Computed values

Compound	Functional	Remark	Insulator mass density ρ [g/cc]	Optical permittivity of the dielectric
Y0.8Ga0.2O1.5 gate dielectric on ML MoS2	r2SCAN meta-GGA	a learned potential made the glass; this method failed its lab check	5.003	3.707